Task: estimate the RPBE + transition-state theory with a kT/h prefactor result for a Si dangling bond (backed by three Si, a centre of the Pb family) near the interface of SiO2 on (001)-oriented Si (0.9 Å into the Si from interface 1, total charge 0, reaction: Si-Cl + H2O → Si-OH + HCl) (remark: one path at one site in one model; not checked against measurements).
Answer: log10 of the zero-point-corrected forward rate per second (at 125 °C) -5.9 and log10 of the zero-point-corrected forward rate per second (at 400 °C) 2.0